First-principles data

Within DFT-r2SCAN, CoPdS2 [C2] is found to have a volume of 18 Å³ per atom. NbNi2As3 [P63/mmc, no. 194] was studied in r2SCAN+rVV10, where its volume equals 15 Å³ per atom.